DFT results

Q: What does DFT-HSE06 give for Mg on Hf's site next to W on Hf's site in monoclinic HfO2 (space group P21/c) (charge -1, spin 1/2, about C1 symmetry, nucleus: Hf with 7 O at 2.04 to 2.23 Å, 3.42 Å from the atom with the most spin) (remark: hardly checked against measurements for such a metal; the isotropic part lacks core polarization)?
A: The smallest-magnitude principal value of the ¹⁷⁷Hf hyperfine tensor is 21.3 MHz, the hafnium-177 hyperfine interaction tensor eigenvalue with the middle absolute value is 22.0 MHz and the principal component of A(¹⁷⁷Hf) with the largest absolute value is 24.2 MHz.